| Compound | Space group | Theory | Result |
|---|---|---|---|
| ZnCd$_{2}$MgTe$_{4}$ | I$\bar{4}$, #82 | r2SCAN+rVV10 | mean on site force constant (Mg) 84 N/m; mean on site force constant (Cd) 77 N/m; mean on site force constant (Zn) 81 N/m; mean on site force constant (Te) 107 N/m |
| geikielite (magnesium metatitanate) | - | r²SCAN | mean on site force constant (Mg) 159 N/m; mean on site force constant (Ti) 405 N/m; mean on site force constant (O) 223 N/m |
| zinc tin diphosphide (ZnSnP$_{2}$) | P$\bar{4}$m2, #115 | r²SCAN | mean on site force constant (Zn) 110 N/m; mean on site force constant (Sn) 187 N/m; mean on site force constant (P) 173 N/m |
| HfGe | Fm$\bar{3}$m, #225 | r²SCAN | mean on site force constant (Hf) 164 N/m; mean on site force constant (Ge) 180 N/m |
| SrBa$_{2}$SeO$_{6}$ | Fm$\bar{3}$m, #225 | r²SCAN | mean on site force constant (Ba) 86 N/m; mean on site force constant (Sr) 186 N/m; mean on site force constant (Se) 630 N/m; mean on site force constant (O) 191 N/m |
| In$_{2}$ZnGeN$_{4}$ | I$\bar{4}$2m, #121 | r²SCAN | mean on site force constant (Zn) 126 N/m; mean on site force constant (In) 259 N/m; mean on site force constant (Ge) 401 N/m; mean on site force constant (N) 262 N/m |
| magnesium metasilicate perovskite | - | r²SCAN | mean on site force constant (Mg) 171 N/m; mean on site force constant (Si) 462 N/m; mean on site force constant (O) 306 N/m |
| SrAl2SiO3N2 | P212121 | r²SCAN | mean on site force constant (Sr) 88 N/m; mean on site force constant (Al) 444 N/m; mean on site force constant (Si) 613 N/m; mean on site force constant (O) 281 N/m; mean on site force constant (N) 400 N/m |
| Al$_{7}$Cu$_{16}$Er$_{6}$ | Fm$\bar{3}$m, #225 | r²SCAN | mean on site force constant (Er) 118 N/m; mean on site force constant (Cu) 90 N/m; mean on site force constant (Al) 128 N/m |
| BiAgCa | P6$_{3}$mc, #186 | r2SCAN+rVV10 | mean on site force constant (Ca) 56 N/m; mean on site force constant (Ag) 54 N/m; mean on site force constant (Bi) 97 N/m |
| AgZnGaS3 | Cm | r²SCAN | mean on site force constant (Ag) 50 N/m; mean on site force constant (Zn) 108 N/m; mean on site force constant (Ga) 176 N/m; mean on site force constant (S) 151 N/m |
| SnGa$_{4}$S$_{7}$ | Pc, #7 | r²SCAN | mean on site force constant (Ga) 186 N/m; mean on site force constant (Sn) 76 N/m; mean on site force constant (S) 146 N/m |